DFT results

| crystal | space group | theory | incompressibility [GPa] |
|---|---|---|---|
| TaMo7 | I4/mmm | GGA-PBEsol | 271 |